1. PbZnTe2 (P3m1), using the HgZnTe2 cell parameters: PBEsol D(E) averaged from about 0.2 eV below to about 0.2 eV above EF 0.142 states/eV per atom
2. TaCo2Ni (I-4m2): HSE06 calculated E_gap 0.00 eV